{"formula": "Au4BC", "sg": "P4/mmm", "xc": "PET-OMat-S (machine-learned potential)", "atomic volume [A^3/atom]": 15}
{"formula": "Ca1 H1 P1 Zn1", "sg": "R-3m, #166", "xc": "DFT-r2SCAN", "theoretical electronic band gap [eV]": 1.1}
{"formula": "3R-TaSe2", "sg": "R3m", "xc": "DFT (LDA)", "DOS within ~0.2 eV of E_F [states/eV per atom]": 0.817, "average band velocity magnitude at E_F [10⁵ m/s]": 2.641}
{"formula": "ordered SrS0.5Se0.5", "sg": "P4/mmm, #123", "xc": "DFT (LDA)", "formation energy per atom [eV per atom]": -2.4}
{"formula": "Ti-Hf-Al compound Ti6HfAl", "sg": "P-6m2, #187", "xc": "DFT-r2SCAN", "lowest optical phonon frequency at Γ (imaginary shown as negative) [1/cm]": 82.34}
{"formula": "Cs3Au2Br", "sg": "Immm", "case": "at 3 GPa", "xc": "r2SCANh", "atomic volume [A^3/atom]": 39}
{"formula": "tantalum zirconium molybdenum phosphide (Ta2ZrMoP4)", "sg": "Pmm2, #25", "xc": "DFT-PBEsol", "remark": "doubtful", "intrinsic resistivity at 300 K [μΩ·cm]": 40}
{"formula": "Pd2AgZn", "sg": "Fm-3m", "xc": "DFT-PBEsol", "lowest optical phonon frequency at Γ (imaginary shown as negative) [1/cm]": 145.7}
{"formula": "barium scandium tungsten oxide (Ba3Sc2WO9)", "sg": "P-3m1, #164", "xc": "DFT (LDA)", "average electron effective mass [m_0]": 0.72}
{"formula": "BaMgOS", "sg": "P63mc", "xc": "SevenNet-l3i5 (machine-learned potential)", "Hill shear modulus [GPa]": 22.88, "VRH Young's modulus [GPa]": 59.38, "elastic stiffness c11 [GPa]": 76.98, "elastic stiffness c12 [GPa]": 35.67, "elastic stiffness c13 [GPa]": 35.26, "elastic stiffness c33 [GPa]": 73.87}
{"formula": "Cd-Ag compound Cd2Ag3", "sg": "Immm, #71", "case": "-3% uniaxial strain along [001]", "xc": "PET-OMat-S (machine-learned potential)", "remark": "without LO-TO splitting", "ω_max(Γ) [1/cm]": 132}
{"formula": "NaCl-type cadmium selenide", "case": "+2.4% biaxial strain in the (110) plane", "xc": "PET-MAD-S 1.6 (machine-learned potential)", "remark": "without LO-TO splitting", "ω_max(Γ) [1/cm]": 99, "expt.": "unstrained CdSe (wurtzite, P63mc): zone-centre TO phonon 166 cm⁻¹ (A1 (E parallel to c))"}